Calculated properties

[r²SCAN+rVV10] amorphous SiO2 with a surface OH concentration of 4.1 × 10¹⁴ cm⁻², etch step (*O)SiF3 + HCl(g) + NH3(g) → *OH + NH3(g) + SiClF3(g) (HCl breaking the last Si-O back bond, with NH3 as the proton's relay; once the site has reacted with 2 HF), at the Si that starts bonded to F at 1.56, F at 1.57, F at 1.57 and O at 1.60 Å, whose 1.60 Å bond breaks, 1.45 nm² cell (remark: a proton is already shared or passed in the adsorbed state; one patch of a glass that a learned potential made; one site of one small amorphous model; the surface is metastable, as it has a lower form): zero-point correction to the co-adsorption energy of both molecules before reaction = 0.28 eV